- calcium silver fluoride (CaAgF4) (space group #140): r2SCAN density 4.54 g/cm³, energy above competing phases -12 meV/atom, cohesive energy 4.21 eV/atom
- Ba3MgTa2O9 (space group P-3m1): r2SCAN density 7.62 g/cm³, energy above competing phases -69 meV/atom, cohesive energy 6.58 eV/atom; vs experimental value: density 7.637 g/cm³ (hexagonal perovskite, ceramic, X-ray density)
- zirconium tungsten oxide (ZrWO4) (space group #141): r²SCAN+U density 8.87 g/cm³, energy above competing phases 42 meV/atom
- magnesium gallium germanide (Mg6GaGe2) (space group #71): PBEsol density 3.06 g/cm³, energy above competing phases 37 meV/atom, states at Fermi level 0.27 per eV per atom
- Ag2BeSnSe4 (space group I-4): r²SCAN+rVV10 density 5.68 g/cm³, energy above competing phases 15 meV/atom, cohesive energy 3.50 eV/atom
- magnesium nickel oxide (MgNi2O3) (space group #71): r2SCAN density 5.77 g/cm³, energy above competing phases 8 meV/atom, cohesive energy 5.03 eV/atom
- lanthanum thulium oxide (LaTmO3) (space group #62): r2SCAN density 8.03 g/cm³, energy above competing phases -4 meV/atom
- scheelite-type CaMoO4: r2SCAN density 4.28 g/cm³, energy above competing phases -184 meV/atom, cohesive energy 5.92 eV/atom; vs experimental value: density 4.23 g/cm³ (powellite)
- strontium aluminum tungsten oxide (Sr4Al6WO16) (space group #217): r2SCAN density 3.65 g/cm³, energy above competing phases 22 meV/atom, cohesive energy 6.25 eV/atom
- strontium manganese titanium oxide (Sr2MnTiO5) (space group #46): r²SCAN+U density 4.82 g/cm³, energy above competing phases 42 meV/atom
- orthorhombic antiperovskite Ba3GeO: r²SCAN+rVV10 density 5.45 g/cm³, energy above competing phases -33 meV/atom, cohesive energy 4.27 eV/atom
- B2 LaCd: r2SCAN density 6.87 g/cm³, energy above competing phases -30 meV/atom, states at Fermi level 0.96 per eV per atom
- vanadium selenide (VSe) (space group #194): r2SCAN density 5.86 g/cm³, energy above competing phases -107 meV/atom, cohesive energy 4.66 eV/atom
- intermetallic NbTcBe4 (space group #216): r2SCAN density 5.96 g/cm³, energy above competing phases -99 meV/atom, cohesive energy 5.09 eV/atom, states at Fermi level 0.08 per eV per atom
- hafnium lead carbide (Hf2PbC) (space group #194): r2SCAN density 13.32 g/cm³, energy above competing phases -40 meV/atom, cohesive energy 6.51 eV/atom, states at Fermi level 0.36 per eV per atom
- In2AlP3 (space group Imm2): r2SCAN density 4.06 g/cm³, energy above competing phases 6 meV/atom, cohesive energy 3.59 eV/atom
- Tl2SrO4 (space group Pnma): r²SCAN+rVV10 density 9.26 g/cm³, energy above competing phases -42 meV/atom, cohesive energy 4.11 eV/atom
- magnesium beryllium telluride (MgBe2Te3) (space group #9): r²SCAN+rVV10 density 4.57 g/cm³, energy above competing phases 45 meV/atom, cohesive energy 3.46 eV/atom
- intermetallic PtAu3Ga2 (space group #123): r2SCAN density 15.67 g/cm³, energy above competing phases 139 meV/atom, cohesive energy 3.76 eV/atom, states at Fermi level 0.29 per eV per atom
- 3C-GeC: r2SCAN density 5.90 g/cm³, energy above competing phases 368 meV/atom, cohesive energy 5.38 eV/atom
- intermetallic ErCoRu (space group #74): r2SCAN density 11.11 g/cm³, energy above competing phases -2 meV/atom, states at Fermi level 0.54 per eV per atom
- Cr3GaN (space group P-4m2): r2SCAN density 6.35 g/cm³, energy above competing phases 41 meV/atom, cohesive energy 3.97 eV/atom, states at Fermi level 0.48 per eV per atom
- intermetallic Li2CdSn (space group #225): r2SCAN density 5.46 g/cm³, energy above competing phases 40 meV/atom, states at Fermi level 0.30 per eV per atom
- Gd3Y5O12 (space group P1): r2SCAN density 6.04 g/cm³, energy above competing phases 1 meV/atom, cohesive energy 7.15 eV/atom